Calculated properties

Compound; Symmetry; Functional; Remark; Formation energy referenced to the P63/mmc phases of BN and BP [meV/atom]
B₃P₂N; Cmcm; r2SCANh; doubtful: it includes the strain energy of another functional's geometry; 161.8